DFT results

At the hybrid DFT (HSE06) level, ZrSeS (space group No. 156) (carriers: electrons) shows a smallest HSE06 direct gap between the first and second conduction bands near the band edge (up to 5 eV) of 2.27 eV.